DFT results

Formula	Case	Method	Remark	Result
MoCl5* → MoCl4* + Cl* on Mo(321)	-	optB88-vdW//rev-vdW-DF2	the same calculation in rev-vdW-DF2 missed its lab check; the saddle has no imaginary mode on a rigid slab; it probably has a faster way to split; the saddle is mainly another motion than the bond's breaking; further bonds break past the saddle	activation barrier relative to the adsorbed reactant 0.00 eV; transition-state level on the energy profile, with the gas-phase reactant as zero -6.90 eV
rocksalt-structured AlN with substitutional Ge (6.25% of cation sites) and charge-compensating cation vacancies (2.08% of cation sites)	0 GPa, Al44Ge3N48 quasirandom supercell, single configuration	r2SCAN+rVV10	-	volume per cation 16.52 Å^3
gas-phase dissociation SiH2(NHMe2) → SiH(NHMe2) + H	-	ωB97M-V//ωB97X-D3(BJ)	not checked against measurements	bond cleavage energy at 0 K 3.39 eV
cubic gallium arsenide	substitutional O impurity at the As site (O_As), [defect] = 1×10²⁰ cm⁻³, q = +1, ignoring scattering from mobile carriers	HSE06 (partly with r2SCAN force constants) + T-matrix and Boltzmann transport	the same calculation in r2SCAN missed its lab check on dopants that give free carriers; the defect's scattering is probably a little low	mean inverse phonon lifetime at 0.5 THz from defect-induced force-constant changes alone 0.070 ns⁻¹; mean inverse phonon lifetime at 1 THz from defect-induced force-constant changes alone 1.7 ns⁻¹; mean inverse phonon lifetime at 1.5 THz from defect-induced force-constant changes alone 21 ns⁻¹; mean inverse phonon lifetime at 2 THz from defect-induced force-constant changes alone 52 ns⁻¹; mean inverse phonon lifetime at 3 THz from defect-induced force-constant changes alone 76 ns⁻¹; mean inverse phonon lifetime at 4 THz from defect-induced force-constant changes alone 48 ns⁻¹